With HSE06@PBE, we obtain for ordered In0.625Ga0.375Se (space group P3m1) a calculated band gap of 1.0 eV.
Calculations on BaCaTi2O6 (space group P4/mmm) (+3% biaxial strain in the (001) plane) with PET-MAD-S 1.6 (machine-learned potential) yield an average volume per atom of 13 Å^3/atom.
Calculations on ordered WS1.25Se0.75 (space group Cm) (+3% biaxial strain parallel to (100), zero out-of-plane strain) with PBE+D3(BJ) yield an E_strain of 26.43 meV atom⁻¹ and an average in-plane normal stress (+ tensile, − compressive) of 7.396 GPa.
Calculations on ordered In0.5Sc0.5N (space group P3m1) with DFT (PBEsol) yield an electron effective mass of 0.21 m₀.
Calculations on Co4FeSbO8 (space group C2/m) with PBE+U yield a maximum atom-resolved spin moment of 4.270 Bohr magnetons.
Experiment gives unstrained Si3N4 (β, P63/m) a = 7.608, c = 2.911 Å and a density of 3170 kg/m³. Calculations on β-trisilicon tetranitride ((0001)-plane biaxial strain: +0.75%) with DFT (PBEsol) yield an a-axis length of 7.690 Å, a lattice constant c of 2.901 Å, a ρ of 3.135 g/cm³, an average nearest-neighbor distance ⟨dNN⟩ of 1.744 Å, a shortest bond length from Si to its first coordination sphere of 1.744 Å and a distance from Si to its farthest first-shell neighbor of 1.751 Å.
With DFT (PBE), we obtain for LiAgCl2 (space group R-3m) (-0.8% strain applied along the [1-100] axis) a calculated band gap of 2.6 eV.
Calculations on ordered Sn0.125Ge0.875Se (space group Cm) ((001)-plane biaxial strain: +0.8%) with GLLB-SC (remark: doubtful) yield an electron effective mass of 0.27 m₀.